When trigonal TiVHfO<sub>6</sub> in P3m1, #156 (at 10 GPa) is calculated with DFT-PBEsol, the average DOS within approximately ±0.2 eV of the Fermi level is 0.265 states/eV per atom, the spin polarisation in the vicinity of the Fermi level is 100 % and the maximum local spin moment is 1.158 μB.
When hexagonal Fe<sub>4</sub>TaY in P-6m2, #187 (spin polarization neglected) is calculated with revPBE, the average DOS within approximately ±0.4 eV of the Fermi level is 1.602 states/eV per atom.